DFT results

Te$_3$Se(20$\bar{3}$) surface (C2/m) / r²SCAN+rVV10 / surface energy 0.3 J/m2
Si$_2$Te$_3$ (C2) / HSE / calculated least direct gap 2.01 eV / density 4.11 g/cm³ / energy above competing phases 29 meV/atom [measured: Si2Te3 (hexagonal, P-31c): band gap 1.89 eV, density 4.5 g/cm³]